{"formula": "Mn8O21", "sg": "No. 2", "xc": "r2SCAN+U", "m_e* (DOS) [m₀]": 14, "N_c at 300 K [cm⁻³]": 1.3e+21, "energy offset of the next same-spin conduction band [eV]": 0.06, "hole eff. mass [m₀]": 3.7, "hole DOS mass m_dh [m₀]": 4.9, "N_v at 300 K [cm⁻³]": 2.7e+20}
{"formula": "Li3CeSc2Se6", "sg": "No. 12", "xc": "r²SCAN", "m_e* (DOS) [m₀]": 0.88, "N_c at 300 K [cm⁻³]": 2.1e+19, "energy offset of the next same-spin conduction band [eV]": 0.23, "separation between the spin-up and spin-down conduction band minima [eV]": 0.05, "hole DOS mass m_dh [m₀]": 23, "N_v at 300 K [cm⁻³]": 2.8e+21}
{"formula": "OsSi4As4", "sg": "No. 1", "xc": "r²SCAN", "m_e* (DOS) [m₀]": 1.4, "N_c at 300 K [cm⁻³]": 4e+19, "gap to the next-higher conduction band [eV]": 0.20, "hole eff. mass [m₀]": 1.0, "hole DOS mass m_dh [m₀]": 1.0, "N_v at 300 K [cm⁻³]": 2.7e+19}
{"formula": "CdTcCl6", "sg": "P-31m", "xc": "r2SCAN+rVV10", "m_e* (DOS) [m₀]": 8.7, "N_c at 300 K [cm⁻³]": 6.4e+20, "energy offset of the next same-spin conduction band [eV]": 0.10, "hole eff. mass [m₀]": 4.6, "hole DOS mass m_dh [m₀]": 4.3, "N_v at 300 K [cm⁻³]": 2.2e+20}
{"formula": "Sr2TaMoO6", "sg": "No. 87", "xc": "r2SCAN+U", "m_e* (DOS) [m₀]": 1.6, "N_c at 300 K [cm⁻³]": 5.1e+19, "energy offset of the next same-spin conduction band [eV]": 0.50, "hole eff. mass [m₀]": 3.3, "hole DOS mass m_dh [m₀]": 5.6, "N_v at 300 K [cm⁻³]": 3.3e+20}
{"formula": "basic lanthanum carbonate", "sg": "No. 19", "xc": "r²SCAN", "m_e* (DOS) [m₀]": 8.1, "N_c at 300 K [cm⁻³]": 5.8e+20, "gap to the next-higher conduction band [eV]": 0.00, "hole eff. mass [m₀]": 4.8, "hole DOS mass m_dh [m₀]": 7.6, "N_v at 300 K [cm⁻³]": 5.3e+20}
{"formula": "CsGaZrBr6", "sg": "No. 163", "xc": "r2SCAN+rVV10", "m_e* (DOS) [m₀]": 20, "N_c at 300 K [cm⁻³]": 2.2e+21, "gap to the next-higher conduction band [eV]": 0.00, "hole eff. mass [m₀]": 14, "hole DOS mass m_dh [m₀]": 19, "N_v at 300 K [cm⁻³]": 2.1e+21}
{"formula": "Tl3Bi3PaSe8", "sg": "No. 166", "xc": "r2SCAN+rVV10", "m_e* (DOS) [m₀]": 0.44, "N_c at 300 K [cm⁻³]": 7.4e+18, "energy offset of the next same-spin conduction band [eV]": 0.09, "hole eff. mass [m₀]": 19, "hole DOS mass m_dh [m₀]": 12, "N_v at 300 K [cm⁻³]": 1.1e+21}
{"formula": "SOD-zinc(II) oxide", "expt.": "ZnO (wurtzite, P63mc): hole mass 0.59 m_e (single value)", "xc": "r²SCAN", "m_e* (DOS) [m₀]": 0.26, "N_c at 300 K [cm⁻³]": 3.3e+18, "gap to the next-higher conduction band [eV]": 4.61, "hole eff. mass [m₀]": 1.7, "hole DOS mass m_dh [m₀]": 4.4, "N_v at 300 K [cm⁻³]": 2.3e+20}
{"formula": "NaSrBr2Cl", "sg": "No. 63", "xc": "r2SCAN+rVV10", "m_e* (DOS) [m₀]": 0.40, "N_c at 300 K [cm⁻³]": 6.5e+18, "gap to the next-higher conduction band [eV]": 0.19, "hole eff. mass [m₀]": 2.0, "hole DOS mass m_dh [m₀]": 3.3, "N_v at 300 K [cm⁻³]": 1.5e+20}
{"formula": "RbPaOS2", "sg": "No. 11", "xc": "r2SCAN+rVV10", "m_e* (DOS) [m₀]": 22, "N_c at 300 K [cm⁻³]": 2.6e+21, "gap to the next-higher conduction band [eV]": 0.00, "hole eff. mass [m₀]": 4.0, "hole DOS mass m_dh [m₀]": 5.5, "N_v at 300 K [cm⁻³]": 3.2e+20}
{"formula": "Ca2NAt", "sg": "No. 194", "xc": "r²SCAN", "m_e* (DOS) [m₀]": 0.26, "N_c at 300 K [cm⁻³]": 3.4e+18, "gap to the next-higher conduction band [eV]": 1.64, "hole eff. mass [m₀]": 0.70, "hole DOS mass m_dh [m₀]": 1.2, "N_v at 300 K [cm⁻³]": 3.2e+19}